Computed values

According to PBEsol on HSE06 geometries, the gallium–scandium complex (Ga_Si–Sc_Si) in 4H-silicon carbide [P6_3mc] (4H, charge state -1, S = 1/2, hexagonal and quasi-cubic Si sites, approximately Cs symmetry) has a N↑ − N↓ summed over all C atoms of 0.84 electrons, a N↑ − N↓ summed over all Ga atoms of 0.01 electrons, a N↑ − N↓ summed over all Sc atoms of 0.10 electrons and a N↑ − N↓ summed over all Si atoms of 0.05 electrons.